Crystal & Symmetry & System & Theory & Remark & Result \\
\hline
bare tetragonal SrTiO3(001), SrO-ended & - & ordered monolayer of the phosphonic acid C6H7O3P (R-PO(OH)2 → RPO3H* + H*, R = phenyl, H* on a surface anion), molecules packed at 3.3 per nm², 1 to a cell & BEEF-vdW on rev-vdW-DF2 geometries & this kind of calculation missed its lab check; such changes were mostly too negative; protons moved, so the layer isn't quite the equation's product & change in work function on coating (the step in the vacuum level, with no band bending) 2.61 eV \\
beta-Ga2O3 & C2/m & Tc on Ga's site, charge +2, spin 1, on the Ga site with 6 O at a mean 2.00 Å, about C1 symmetry, nucleus: Ga with 6 O at 1.91 to 2.16 Å, 3.13 Å from the atom with the most spin & hybrid DFT (HSE06) & the isotropic part lacks core polarization & isotropic ⁶⁹Ga hyperfine coupling a 44.2 MHz; axial ⁶⁹Ga hyperfine coupling b (A∥ = a + 2b) 2.07 MHz \\
amorphous indium zinc oxide with an atomic In:Zn ratio of 2:1 & - & O atom (bonded to 4 In; 2.78 Å from the defect) at an O vacancy (charge 0; the missing O was bonded to 3 In and 1 Zn; nearest metals In at 1.6 Å, In at 2.1 Å, In at 2.4 Å, Zn at 2.7 Å and In at 3.7 Å) & LAK on r2SCAN geometries & such values missed their lab check; a learned potential made the glass; it may ionize in a larger cell & quadrupole coupling C_Q of ¹⁷O 2.83 MHz \\
gaseous CHF2CF2CHF2 & - & name: 1,1,2,2,3,3-hexafluoropropane & CCSD(T)//ωB97X-D3(BJ) & - & vertical ionization energy 12.92 eV; adiabatic ionization energy 11.73 eV \\
zinc-blende GaP & F-43m, No. 216 & S incorporated on the P sublattice next to a vacant Ga site, charge -1, spin 1/2, about Cs symmetry, nucleus: Ga with 4 P at 2.37 to 2.41 Å, 2.37 Å from the atom with the most spin, mean of 2 alike & DD-PBE0 on HSE06 geometries & the isotropic part lacks core polarization & isotropic ⁶⁹Ga hyperfine coupling a 25.8 MHz; axial ⁶⁹Ga hyperfine coupling b (A∥ = a + 2b) 8.07 MHz \\
gaseous Sc(SH)3 & - & name: tris(sulfanyl)scandium & G0W0@ωB97X-D3(BJ)//ωB97X-D3(BJ) & not checked against measurements & binding energy of occupied level 1 (counted from the highest, with levels of like energy grouped) 10.1 eV; binding energy of occupied level 2 (counted from the highest, with levels of like energy grouped) 10.2 eV; binding energy of occupied level 3 (counted from the highest, with levels of like energy grouped) 10.6 eV; binding energy of occupied level 4 (counted from the highest, with levels of like energy grouped) 11.4 eV; binding energy of occupied level 5 (counted from the highest, with levels of like energy grouped) 13.8 eV; binding energy of occupied level 6 (counted from the highest, with levels of like energy grouped) 14.2 eV \\
bare GaAs(110) & - & etch step (*As)2(*AsH)GaF → the surface without it + GaF(g) (GaF leaving; once the site has reacted with 1 HF), 1.35 nm² cell & rev-vdW-DF2//r2SCAN+rVV10 & not checked against measurements; a spin crossing wasn't calculated; a structure isn't fully relaxed; it's only for a move to another site; the saddle may be that of another motion & activation barrier 2.26 eV; reverse barrier (from the adsorbed products) 1.05 eV \\
adsorbate-free W(110) & - & C atom (in C4H10O2P; bonded to 3 H and C) of reacted BuPO3H2 (split into C4H10O2P (on W) and OH (on W)), adsorbate coverage of 0.67 per nm² & r2SCAN on r2SCAN+rVV10 geometries & other products may be lower & Bader charge of C (ground state) 0.00 e; Bader charge of C (with the core hole, counting its charge) -1.13 e; adsorbate's gain of Bader electrons with the core hole (which overstates the charge transfer) 0.34 \\
P on Si's site near the interface of SiO2 on Si3N4 & - & 0.9 Å into the amorphous SiO2 from interface 2, at a site bonded to 1 N + 3 O & HISS & one site in one model; the same calculation in HSE06 missed its lab check & transition level above valence band of amorphous Si3N4 (+1/-1) 3.03 eV \\
pristine (001) facet of C54-type TiSi2 & - & surface Ti atom (bonded to 8 Si, and to F of the adsorbate; 0.1 Å above the adsorbate-free surface's top heavy atom; one of 2 alike) beside intact adsorbed TiF4, adsorbate coverage of 0.64 per nm² & PBEsol ΔSCF on r2SCAN+rVV10 geometries & its lab check passed, but had no case like this; the thin slab distorts; the surface is metastable, as it has a lower form & core-level Ti 2p3/2 binding-energy shift (relative to the substrate's own line) 0.86 eV \\
IrSi & Pnma, No. 62 & free-standing (101) nanofilm (thickness 1.25 nm), 18 atomic layers, Ir termination top and bottom, bulk-truncated d12(Ir–Si) = 0.21 Å & DFT (r2SCAN) & magnetic here, unlike the bulk, perhaps spuriously; functionals differ widely on its moments & density of states at the Fermi level 0.399 states/(eV atom) \\
α-cristobalite SiO2(101) with a single-silanol density of 4.9 nm⁻² & - & band of the Sn-O stretch of OH bonded to Sn (one mode per cell) at the reacting site after the step Sn-O-H* + HfCl4 → Sn-O-HfCl3* + HCl (earlier: SnCl4 binds at O-H and loses Cl as HCl, then H2O replaces the grafted group's Cl with OH, releasing HCl (three times)), A_cell = 1.6 nm² & DFT-PBEsol & the product may have lower forms & mean length of the stretching bonds 1.961 Å \\
reaction Ta((CH3)3CN)(HN(CH3)2)(N(CH3)2)2N* → Ta((CH3)3CN)(N(CH3)2)2N* + HN(CH3)2* on N-terminated ε-TaN(10-11) & - & - & rev-vdW-DF2 & this method missed its lab check & activation barrier from the adsorbed reactant 0.39 eV \\
amorphous InGaZnO4 of low density (4.75 g/cm³) & - & O atom (bonded to 1 Ga and 2 Zn; 3.34 Å from the defect) at interstitial H (charge -1; as a hydroxyl; nearest metals In at 2.5 Å, Zn at 2.7 Å, Zn at 2.7 Å, In at 3.6 Å and Ga at 3.6 Å) & LAK on r2SCAN geometries & such values missed their lab check; a learned potential made the glass; metals trap two of the electrons, and in HSE06 such forms are almost never as stable as charge +1 & quadrupole coupling C_Q of ¹⁷O -3.82 MHz \\
single Au atom adsorbed at the B step edge (triangular microfacet) of Os(0001) & - & - & DFT-PBEsol & the same calculation in r2SCAN+rVV10 missed its lab check on barriers & hopping barrier on the upper terrace 0.150 eV; hopping barrier along the step's foot 0.512 eV; barrier for descending the step by a hop, from its upper edge 0.347 eV; Ehrlich-Schwoebel barrier by a hop (descent saddle less terrace saddle) 0.048 eV \\
reaction AlH2(dmap)* → AlH(dmap)* + H* on Al-terminated Ni2Al3(10-11) & - & dmap: 1-dimethylamino-2-propoxide & harmonic transition-state theory on r2SCAN+rVV10//rev-vdW-DF2 & the same calculation in rev-vdW-DF2 missed its lab check on barriers & log10 of the forward rate constant in s⁻¹ (200 °C) 7.1; log10 of the forward rate constant in s⁻¹ (300 °C) 8.2; log10 of the forward rate constant in s⁻¹ (400 °C) 9.0; log10 of the backward rate constant in s⁻¹ (300 °C, per site at unit coverages) 9.2; log10 of the reaction probability per collision from the gas (300 °C) 0.0 \\
TaB2 & P6/mmm, No. 191 & Cl interstitial, ground-state configuration, Cl adjacent to 1 B & DFT (r2SCAN) & the real crystal is probably full of vacancies, unlike this ideal one & shortest Cl-B distance 1.72 Å; distance of Cl from the nearest ideal B site 1.14 Å \\
O on N's site with added H near the interface of Si3N4 on the polar faces of Al0.25Ga0.75N & - & Al0.25Ga0.75N side of interface 1 with Si3N4 (Al0.25Ga0.75N(0001), metal polarity), distance 4.1 Å & DFT (r2SCAN) & one site in one model; a metastable level in HSE06; the passivant doesn't stay bonded at the defect; the same calculation in HSE06 missed its lab check & transition level above valence band of Al0.25Ga0.75N (+1/0) 0.82 eV \\
uncovered (0001) surface of the hexagonal phase of La2O3 & - & ordered monolayer of the phosphonic acid C6H7O3P (R-PO(OH)2 → RPO3H* + H*, R = phenyl, H* on a surface anion) & BEEF-vdW on rev-vdW-DF2 geometries & this kind of calculation missed its lab check; at one density or more, protons moved, so the layer isn't quite the equation's product; at one density or more, includes a rearrangement of the surface & packing density with the lowest energy per molecule (out of 2.99, 3.74 and 4.99) 2.99 molecules/nm² \\
2H-WS2 (P63/mmc) with Si on 2.08% of the S sites (7.7×10²⁰ cm⁻³) & - & bulk layered crystal, periodic array of neutral dopants, at the undoped r2SCAN+rVV10 lattice, no spin-orbit coupling & TASK on r2SCAN+rVV10 geometries & not checked against measurements & shift of the conduction band edge on doping (aligned at the host's cores) 0.009 eV; spectral weight kept by the conduction band edge 94 %; share of the conduction band edge on Si 0.2 % \\
amorphous indium zinc oxide with an atomic In:Zn ratio of 1:1 & - & O atom (bonded to 1 In and 3 Zn at 1.95 to 2.14 Å), pristine structure from quench run 6 & HSE06 on r2SCAN geometries & such values missed their lab check; a learned potential made the glass & quadrupole coupling C_Q of ¹⁷O 1.58 MHz \\
rutile GeO2 & P42/mnm & N on O's site next to N on O's site, charge +1, spin 1/2, about C1 symmetry, nucleus: Ge with 5 O at 1.86 to 1.94 Å and 1 N at 1.96 Å, 2.74 Å from the atom with the most spin & DD-PBE0 on HSE06 geometries & this charge is never the stable one; the isotropic part lacks core polarization & isotropic ⁷³Ge hyperfine coupling a -22.8 MHz; axial ⁷³Ge hyperfine coupling b (A∥ = a + 2b) -1.36 MHz \\
the reaction Mo((CH3)3CN)2(N(CH3)2)2* → Mo((CH3)3CN)2(N(CH3)2)* + N(CH3)2* on Mo(110) precovered with 5.7 CH3 per nm² & - & 1.75 nm² cell & r2SCAN+rVV10//rev-vdW-DF2 & the same calculation in rev-vdW-DF2 missed its lab check on clean surfaces' barriers; the saddle has no imaginary mode on a rigid slab; getting through the layer probably has a higher barrier; it binds differently on the clean surface & energy of the transition state less that on the clean surface, both relative to the gas 3.76 eV \\
amorphous In-Ga-Zn oxide (In:Ga:Zn = 2:1:1) & - & O atom (bonded to 3 In and 1 Zn at 1.98 to 2.28 Å), defect-free, quenched sample 8 & HSE06 on r2SCAN geometries & such values missed their lab check; a learned potential made the glass & quadrupole coupling C_Q of ¹⁷O 1.78 MHz \\
HfZrO4 & P-1, No. 2 & Re incorporated on the Zr sublattice, alloy with an ordered atomic arrangement & r2SCAN with HSE06 band edges & spin-orbit coupling matters here, and is left out; less sure for a partly filled d or f shell; an unsure finite-size correction; a charge may not be stable; the host's gap may be too narrow & transition level above valence band (-3/-4) 4.77 eV; transition level below conduction band (-3/-4) 0.61 eV; transition level above valence band (-4/-5) 4.83 eV; transition level below conduction band (-4/-5) 0.55 eV \\
Ni3Al & Pm-3m, No. 221 & one I atom captured by the Al monovacancy & r2SCAN+rVV10 on rescaled r2SCAN geometries & not checked against measurements; run without spin, though r2SCAN would give the crystal moments; the lowest interstitial has a host atom off its site, which may take a high barrier to reach; in the undisturbed crystal it would dissolve less, bind to vacancies much more strongly and perhaps move faster; the small cell strains the interstitial, raising its energy & log10 of the vacancies per host atom needed to trap half of the I (100 °C) -89.6; log10 of the vacancies per host atom needed to trap half of the I (400 °C) -49.1; log10 of the vacancies per host atom needed to trap half of the I (800 °C) -30.3 \\
near-interfacial V_N in an amorphous Al2O3/Si3N4 bilayer, both layers amorphous & - & interface 2, depth 4.1 Å into a-Si3N4, 2 silicon neighbors & hybrid DFT (HSE06) & one site in one model; this method missed its lab check & transition level above valence band of amorphous Si3N4 (+1/0) 2.93 eV; transition level below conduction band of amorphous Si3N4 (+1/0) 1.52 eV; transition level above valence band of amorphous Al2O3 (+1/0) 5.05 eV; transition level below conduction band of amorphous Al2O3 (+1/0) 0.38 eV; transition level above valence band of amorphous Si3N4 (0/-1) 2.98 eV; transition level below conduction band of amorphous Si3N4 (0/-1) 1.46 eV \\
3C-SiC & F-43m & Ag on Si's site, in its lowest form at each charge & hybrid DFT (HSE06) & not checked against measurements & isotropic principal value of the elastic dipole (positive if it expands the crystal) (charge 0) 12.5 eV \\
a free-standing (001) film of 6 cation layers cut from monoclinic (P21/c) HfO2 & - & 2×1 cell, bare, doped with 1 Ta for Hf and 1 N for O per 53 Å² cell, dopants in the outermost cation layer & r2SCAN+rVV10 & not checked against measurements & solution energy (taking up monoclinic TaON and giving off monoclinic HfO2) -0.103 eV per Ta; change on doping in the vacuum-level step (face near the dopants minus far face) -0.41 eV \\
product complex for the gas-phase ligand-exchange reaction TaH3F2 + SiH4 → TaH4F + SiH3F & - & singlet spin state & r2SCAN-D4//ωB97X-D3(BJ) & not checked against measurements & enthalpy at 298 K relative to the separated reactants 29.1 kJ/mol \\
gaseous WCl5(NMe3) & - & name: pentachloro(trimethylamine)tungsten & ωB97M-V//ωB97X-D3(BJ) & not checked against measurements; far from the other functionals & vertical ionization energy 8.37 eV; adiabatic ionization energy 8.19 eV; anion vertical detachment energy 3.62 eV \\
reaction Ir(MeCp)(cod)* → Ir(cyclo[CCH2CH2CHCHCH2CH2CH])(MeCp)* + H* on Ir(111) precovered with 5.0 O per nm² & - & 1.61 nm² cell, cod: 1,5-cyclooctadiene & optB88-vdW//rev-vdW-DF2 & the same calculation in rev-vdW-DF2 missed its lab check on clean surfaces' barriers; the clean surface's cell may differ in width; the clean surface's value is doubtful & energy of the transition state less that on the clean surface, both relative to the gas 0.16 eV \\